Simulation summary

DFT-r2SCAN run on a-InGaZnO4 model prepared by cooling at 270 K/ps, In atom (bonded to 6 O; to 5 O without the defect; 2.73 Å from the defect) at interstitial H (charge -1; as a hydroxyl; nearest metals In at 2.7 Å, In at 2.8 Å, Ga at 3.2 Å, In at 3.5 Å and Zn at 3.5 Å) (remark: such values missed their lab check, which had only other elements; a learned potential made the glass; it may ionize in a larger cell; metals trap two of the electrons, and in HSE06 such forms are almost never as stable as charge +1) finished: ¹¹⁵In quadrupolar coupling constant C_Q = 228 MHz, EFG tensor asymmetry = 0.80